H-lanthanum borate(001) surface | r2SCAN+rVV10 | surface energy 0.84 J/m²
Ba$_{4}$IrPt$_{3}$(0001) surface (space group P$\bar{3}$m1) | r2SCAN meta-GGA | surface energy 0.73 J/m²
L12 Nb$_{3}$Si(100) surface | r2SCAN meta-GGA | surface energy 2.05 J/m²
AcPt$_{3}$S$_{4}$(221) surface (space group Pm$\bar{3}$n) | r2SCAN+rVV10 | surface energy 1.03 J/m²
CsCl-type OsAl(111) surface | r2SCAN meta-GGA | surface energy 2.69 J/m²
Au$_{2}$Pb(100) surface (space group Fd$\bar{3}$m) | r2SCAN meta-GGA | surface energy 0.74 J/m²
rock-salt silver(II) oxide(100) surface | r2SCAN meta-GGA | surface energy 0.45 J/m²
BaMg$_{2}$Bi$_{2}$(01$\bar{1}$1) surface (space group P$\bar{3}$m1) | r2SCAN+rVV10 | surface energy 0.46 J/m²
RbCoS$_{2}$(10$\bar{1}$7) surface (space group R$\bar{3}$m), without spin polarization | r2SCAN+rVV10 | surface energy 0.53 J/m²
Lu$_{4}$YON$_{4}$(110) surface (space group I4/m) | DFT (PBE) | surface energy 1.55 J/m²
Pd$_{4}$P(112) surface (space group P$\bar{4}$2$_{1}$c) | r2SCAN meta-GGA | surface energy 1.38 J/m²
CaCuP(10$\bar{1}$2) surface (space group P6$_{3}$/mmc) | r2SCAN+rVV10 | surface energy 1.17 J/m²
TlLaTeSe(01$\bar{1}$3) surface (space group P3m1) | r2SCAN+rVV10 | surface energy 0.42 J/m²
NaSbCl2F4 (space group P-1), (110) surface | r2SCAN+rVV10 | surface energy 0.07 J/m²
ScBe2 (space group P6/mmm), (11-22) surface | r2SCAN meta-GGA | surface energy 1.64 J/m²
NaAl$_{3}$Ti$_{2}$O$_{9}$(0001) surface (space group R$\bar{3}$) | r2SCAN meta-GGA | surface energy 0.34 J/m²